Formula & Theory & Remark & Electron barrier [eV] & Hole barrier [eV] \\
\hline
PdCu$_3$/AlGaN$_2$(000$\bar{1}$) metal-semiconductor junction & r2SCAN with HSE06 band edges & this method failed its lab check & 2.87 & 1.32 \\